Computed values

| formula | symmetry | method | magnetization M [μ_B/atom] |
|---|---|---|---|
| Na4SnO3 | Cc | r2SCAN+rVV10 | 0.00 |
| Zn2PtLa6 | P-62m | DFT (PBEsol) | 0.00 |